formula & symmetry & functional & remark & result & experiment \\
\hline
Li$_{4}$ZnAs$_{2}$ & R3m, rhombohedral & r2SCAN+rVV10 & without LO-TO splitting & top zone-centre optical mode 481 1/cm & - \\
In$_{3}$PS$_{2}$ & P3m1, trigonal & r2SCAN+rVV10 & - & cell volume per atom 26 A^3/atom & - \\
ordered CsAuTe$_{0.5}$S$_{0.5}$ & Pmm2, orthorhombic & DFT-r2SCAN & - & enthalpy of formation -0.9 eV atom⁻¹ & - \\
Rb$_{2}$HfBr$_{6}$ & P$\bar{3}$m1, trigonal & r2SCAN+rVV10 & - & electron effective mass m* 2.40 m₀ & - \\
LaPd2H2 & P6/mmm & DFT-PBEsol & - & clean-limit coherence length 681 nm; λ$_{ep}$⟨(ħω)²⟩ 1594 meV²; relative spread of the superconducting gap Δ$_{k}$ across the Fermi surface 90 %; London magnetic penetration depth of the defect-free crystal 44 nm; electron-phonon-coupling-weighted log-average phonon energy 20.0 meV & - \\
K$_{2}$PtP$_{2}$ & Cmcm, orthorhombic & DFT-HSE06 & - & calculated E$_{g}$ (direct) 2.34 eV & - \\
NaAlP2O7 & P21/c & r2SCAN+rVV10 & - & enthalpy of formation -2.7 eV atom⁻¹ & - \\
RbKAgPS$_{4}$ & I$\bar{4}$, tetragonal & DFT-r2SCAN & - & cell volume per atom 27 A^3/atom & - \\
SrPbAlNbO6 & P4/nmm & DFT-r2SCAN & - & magnetic moment per atom 0.0 μ_B/atom & - \\
CdAlCl$_{4}$ & P$\bar{1}$, triclinic & r2SCAN+D4 & - & cell volume per atom 27 A^3/atom & - \\
SiCN & Pbcn, orthorhombic & DFT-HSE06 & - & calculated band gap 1.9 eV & - \\
Pb$_{2}$InSbO$_{6}$ & R3, rhombohedral & DFT-r2SCAN & - & electron effective mass m* 0.59 m₀ & - \\
Y$_{2}$AlGe$_{2}$ & P4/mbm, tetragonal & DFT-r2SCAN & - & cell volume per atom 21 A^3/atom & - \\
MgGa$_{4}$N$_{4}$ & R$\bar{3}$m, rhombohedral & DFT-HSE06 & - & calculated E$_{g}$ (direct) 2.56 eV; D$_{calc}$ 5.73 g/cm^3; formation energy ΔE$_{cp}$ relative to the most competing phases 61 meV atom⁻¹ & - \\
LiTl2GaF6 & R-3m & DFT-r2SCAN & - & D$_{calc}$ 7.04 g/cm^3; formation energy ΔE$_{cp}$ relative to the most competing phases -10 meV atom⁻¹; cohesive energy 4.01 eV atom⁻¹ & - \\
TlC2O2 & C2/m & DFT-HSE06 & - & calculated E$_{g}$ (direct) 2.87 eV & - \\
δ-NH$_{4}$Br & - & BSE on r2SCAN & - & N K-edge XLD 0.000 Mb; E$_{CBM}$ − E$_{peak}$ for the first N K-edge XANES peak (BSE) 1.0 eV & - \\
Na$_{3}$YF$_{6}$ & Pna2$_{1}$, orthorhombic & DFT-r2SCAN & - & D$_{calc}$ 3.59 g/cm^3; formation energy ΔE$_{cp}$ relative to the most competing phases 71 meV atom⁻¹; cohesive energy 4.78 eV atom⁻¹ & - \\
PrInSn2 & P4/mmm & DFT-PBEsol & - & direction-averaged CLTE (PBEsol, full QHA, T = 300 K) 17.9 10⁻⁶/K; fraction of the positive thermal expansion canceled by negative-Grüneisen modes at room temperature (PBEsol) 0.0 %; PBEsol thermal expansion mismatch with 21 × 10⁻⁶/K (average linear coefficient at room temperature) 4.8 10⁻⁶/K & - \\
icosahedral boron arsenide (B$_{6}$As) & - & DFT-r2SCAN & - & D$_{calc}$ 3.59 g/cm^3; formation energy ΔE$_{cp}$ relative to the most competing phases -180 meV atom⁻¹; cohesive energy 5.93 eV atom⁻¹ & density 3.59 g/cm³ (boron carbide type, rhombohedral, 300 K, pycnometric) \\
ordered Sr$_{0.5}$Ca$_{0.5}$Pt & Amm2, orthorhombic & DFT-PBEsol & - & cell volume per atom 24 A^3/atom & - \\
ordered Ba$_{0.5}$Sr$_{0.5}$NpN$_{3}$ & I222, orthorhombic & DFT-r2SCAN & - & cell volume per atom 15 A^3/atom & - \\
BaBrCl & F$\bar{4}$3m, cubic & r2SCAN+rVV10 & - & max. k_t² 2.0 %; maximum longitudinal piezoelectric coefficient d$_{33}$ 14.9 pC/N; maximum longitudinal piezoelectric stress coefficient 0.23 C/m²; maximum longitudinal piezoelectric voltage coefficient 218.8 mV m/N; d$_{h}$ 0.0 pC/N; maximum shear piezoelectric coefficient 25.9 pC/N & - \\
MgHg$_{2}$MnTe$_{4}$ & I$\bar{4}$2m, tetragonal & r2SCAN+rVV10 & - & calculated band gap 0.9 eV & - \\